[LDA (VWN)] TaZr3C2N2 in P-6m2: density of states within about 0.2 eV of the Fermi energy = 0.370 states/eV per atom
[HSE06] MnAu5 in P-62m, +2.25% shear strain between [0001] and [1-100]: density of states within about 0.2 eV of the Fermi energy = 0.262 states/eV per atom, spin polarization around the Fermi energy = -12.01 %, largest local spin magnetic moment μ_spin = 4.613 μ_B, strain energy = 0.586 meV atom⁻¹, shear stress component = 0.463 GPa
[HSEsol] BaEu4La in P4/mmm: density of states within about 0.2 eV of the Fermi energy = 1.189 states/eV per atom, spin polarization around the Fermi energy = 18.51 %, largest local spin magnetic moment μ_spin = 7.270 μ_B
[r2SCAN] Mg4LaY in F-43m, biaxial ε∥ = -4.5%, (110) plane: density of states within about 0.2 eV of the Fermi energy = 0.859 states/eV per atom, strain energy = 29.49 meV atom⁻¹, mean in-plane stress (negative in compression) = -4.072 GPa
[WC] SrMgAu2Sn in I-4m2: density of states within about 0.2 eV of the Fermi energy = 0.533 states/eV per atom
[MS-PBEl] Mn2CoGa in F-43m: density of states within about 0.2 eV of the Fermi energy = 0.256 states/eV per atom, ⟨vF⟩ = 6.546 10⁵ m/s, spin polarization around the Fermi energy = 86.45 %, largest local spin magnetic moment μ_spin = 3.578 μ_B
[HISS+SOC] TaGeSi in P4/mmm: density of states within about 0.2 eV of the Fermi energy = 0.202 states/eV per atom
[rSCAN] MoCu2Al in P4mm: density of states within about 0.2 eV of the Fermi energy = 0.382 states/eV per atom, ⟨vF⟩ = 5.442 10⁵ m/s
[PBEsol] ZnVF6 in P312, with the lattice vectors of ZnNbF6: density of states within about 0.2 eV of the Fermi energy = 0.970 states/eV per atom, spin polarization around the Fermi energy = 100 %, largest local spin magnetic moment μ_spin = 0.843 μ_B
[PBEsol] VPbO2 in R-3m, +3% strain along [1-100], no Poisson relaxation: density of states within about 0.2 eV of the Fermi energy = 0.942 states/eV per atom, ⟨vF⟩ = 2.192 10⁵ m/s, spin polarization around the Fermi energy = 90.26 %, largest local spin magnetic moment μ_spin = 1.496 μ_B, uniaxial stress (tension positive) = 4.086 GPa
[MS-PBEl] ScHgGaAl in Pmmm: density of states within about 0.2 eV of the Fermi energy = 0.326 states/eV per atom, ⟨vF⟩ = 8.040 10⁵ m/s
[r2SCAN] HfTiRuZn in I4/mmm: density of states within about 0.2 eV of the Fermi energy = 0.337 states/eV per atom
[WC] HfZrCu in I4mm: density of states within about 0.2 eV of the Fermi energy = 0.547 states/eV per atom, ⟨vF⟩ = 4.004 10⁵ m/s
[LDA] Y3Ag2Ga in P4/mmm: density of states within about 0.2 eV of the Fermi energy = 0.701 states/eV per atom
[r2SCAN] TaGe in I4_1/amd: density of states within about 0.2 eV of the Fermi energy = 0.698 states/eV per atom, ⟨vF⟩ = 4.974 10⁵ m/s, Drude ħω_p (rms average over x, y and z) = 6.154 eV, basal-plane Drude plasma energy ħω_p = 6.239 eV, Drude plasma energy ħω_p along the c axis = 5.981 eV, bulk resistivity × MFP, directional mean = 8.232 10⁻¹⁶ Ω m²
[SG4] MoAlN2 in I4_1/amd: density of states within about 0.2 eV of the Fermi energy = 0.334 states/eV per atom
[r2SCAN+rVV10] NaO2F2 in C2/m: density of states within about 0.2 eV of the Fermi energy = 0.408 states/eV per atom
[r2SCAN] YNiHgGe2 in I-4m2: density of states within about 0.2 eV of the Fermi energy = 0.244 states/eV per atom
[LDA (VWN)] Ni3Rh in Pm-3m: density of states within about 0.2 eV of the Fermi energy = 1.871 states/eV per atom, ⟨vF⟩ = 2.244 10⁵ m/s, spin polarization around the Fermi energy = -36.99 %, largest local spin magnetic moment μ_spin = 0.602 μ_B
[vdW-DF-C09] LaAgAs in P-6m2: density of states within about 0.2 eV of the Fermi energy = 0.824 states/eV per atom, ⟨vF⟩ = 3.113 10⁵ m/s
[HSE06] Rh2NiSb in I4/mmm: density of states within about 0.2 eV of the Fermi energy = 0.251 states/eV per atom, spin polarization around the Fermi energy = -9.54 %, largest local spin magnetic moment μ_spin = 1.167 μ_B
[SOGGA] WZnAl2 in I-4m2, +2% biaxial strain in the (001) plane, other dimensions held: density of states within about 0.2 eV of the Fermi energy = 0.147 states/eV per atom, strain energy = 13.76 meV atom⁻¹, mean in-plane stress (negative in compression) = 7.510 GPa
[r2SCAN] TaRhNi4 in F-43m: density of states within about 0.2 eV of the Fermi energy = 1.030 states/eV per atom
[HSE06] ZrPdSi2 in R-3m: density of states within about 0.2 eV of the Fermi energy = 0.156 states/eV per atom, ⟨vF⟩ = 5.956 10⁵ m/s, Voigt–Reuss–Hill shear modulus = 56.59 GPa, Young's modulus E in the Hill approximation = 151.1 GPa, elastic modulus C11 = 263.4 GPa, elastic modulus C12 = 146.2 GPa